In2GaAlSe6 in No. 15 | HSE06 | a-axis lattice constant 12.12 angstrom | cell parameter along the b axis 16.51 angstrom | c-axis lattice parameter 6.254 angstrom | D_calc 4.946 g/cm³ | average nearest-neighbor distance ⟨d_NN⟩ 2.513 angstrom | β (conventional cell) 120.8 deg
In3Se2S in No. 12, P incorporated on the S sublattice (PS), 1 in 6 | HSE06+D3(BJ) (remark: doubtful: the cells may differ in a second way, such as a distortion that only some of them made, so their differences needn't come from the stated change) | calculated largest E_g near the Fermi energy 1.142 eV
Fe2Ni5 in C2/c, (001) surface, 12.7 Å film | LDA | electron work function 4.36 eV
Ba3Pd3Cu, (001) thin film, about 15 Å thick (on the ordered crystal's own axes), with Zn for the outermost Pd | HSE06 | near-Fermi-level density of states (DOS, window half-width ≈ 0.2 eV) 0.446 states/eV per atom
Y2ScInN4 in No. 12, neutral Sc vacancy (VSc) (site 1 of 2), 32-atom cell, from the pure elements | r2SCAN+D3(BJ) | defect formation enthalpy ΔH_f 9.52 eV
Ti3Pd5 in No. 123, vanadium incorporated on the Pd sublattice (next to 5 Pd and 5 Ti), 1 in 20 | r2SCAN | ΔE_sub 1.19 eV
Ti4C2SbP in No. 187 | PET-MAD-S 1.6 (machine-learned potential) | B_0 147 GPa
Hf4ZrCo5 in P4/mmm, (110) surface, 8.8 Å film | PBEsol (remark: doubtful) | magnetic moment per atom 0.00 μB/atom
PtPd in No. 187 | r2SCAN+SOC | near-Fermi-level density of states (DOS, window half-width ≈ 0.2 eV) 1.719 states/eV per atom | average band velocity magnitude at E_F 2.926 10⁵ m/s
GdRu4Sn6 in I-42m, (100) surface, 10.2 Å film | PBEsol | specific surface energy 1.76 J m⁻²
MgAuBiTe3(100) surface in No. 11, 8.4 Å film | r2SCAN | specific surface energy 0.09 J m⁻²
PdBi2MnO6 in No. 146, Fe incorporated on the Mn sublattice (FeMn), 1 in 4 | r2SCAN+rVV10 (remark: not the ground state; doubtful: the cells may be in different spin or electronic states, so their differences needn't come from the stated change) | ΔE_sub 1.88 eV
Ni2As(111) surface in No. 225, 9.3 Å film | HSEsol | calculated band gap E_g 0.00 eV
thortveitite-type In2Si2O7, Se incorporated on the In sublattice (SeIn), 1 in 6 | PBEsol | ΔE_sub 4.83 eV
AuSe6Br2 in No. 2 | r2SCAN+D3(BJ) | a-axis lattice constant 4.319 angstrom | cell parameter along the b axis 7.753 angstrom | c-axis lattice parameter 8.018 angstrom
Ca2Au6Sb(10-10) surface in No. 164, 11.0 Å film | HSE06 | calculated band gap E_g 0.00 eV
Ag2CrGaF8(010) surface in No. 65, 3.8 Å film | PBEsol | highest spin magnetic moment among all atomic sites 2.506 μB
CsInBr3 in No. 2, Se incorporated on the Br sublattice (SeBr) (site 1 of 3), 1 in 18 | PBEsol | calculated largest E_g near the Fermi energy 1.159 eV | calculated E_LUMO − E_HOMO 0.412 eV
Zr3SeS in No. 63 | PBEsol | B_0 89 GPa
Ag9Ga2Sn in No. 123, neutral Ag vacancy (VAg) (site 4 of 4), 24-atom cell, from the pure elements | PBEsol (remark: doubtful) | defect formation enthalpy ΔH_f 0.55 eV
TiWCu, (100) film, about 8 Å thick (on the ordered crystal's own axes), with Pt for the outermost Cu | HSE06 | calculated band gap E_g 0.00 eV
Nb2Co3Zn2(0001) surface in No. 166, 12.6 Å film | MACE-MPA-0 (machine-learned potential) | specific surface energy 1.24 J m⁻²
La8Pt2Se2Te3S in No. 12 | r2SCAN | volume per atom 30.6 Å³/atom
Sc3CuO in Cmcm, (110) surface, 6.3 Å film | HISS | calculated band gap E_g 0.00 eV
ordered ZnS0.25Se0.75 in No. 121, neutral Se-on-S antisite defect (SeS), 32-atom cell | HSE06 | calculated largest E_g near the Fermi energy 2.616 eV | calculated E_LUMO − E_HOMO 2.616 eV
In8Al2AsPSb8 in No. 21 | M06-SX | calculated band gap E_g 0.67 eV
Hf5N4(100) surface in No. 87, 10.6 Å film | HSE06 (remark: doubtful: it includes the strain energy of another functional's geometry) | specific surface energy 2.22 J m⁻²
Fe5Co3 in R-3m | r2SCAN | a-axis lattice constant 4.007 angstrom | c-axis lattice parameter 19.66 angstrom
Ti2Mo5(0001) surface in No. 166, 12.7 Å film | PBEsol+DMFT | calculated band gap E_g 0.00 eV
SrAuAg(11-20) surface in No. 187, 9.4 Å film | r2SCAN | near-Fermi-level density of states (DOS, window half-width ≈ 0.2 eV) 0.349 states/eV per atom
SnGeSi5C in No. 82 | r2SCAN | electron effective mass 0.26 m₀
scheelite-type BaMoO4(001) surface, 12.6 Å film | HSE06 | calculated direct gap E_g,dir 5.613 eV [expt.: bulk BaMoO4 (scheelite, I41/a): optical gap = 4.5 eV (powder, ball-milled 5 h at 500 rpm, crystallite size 24 nm, UV-Vis absorption)]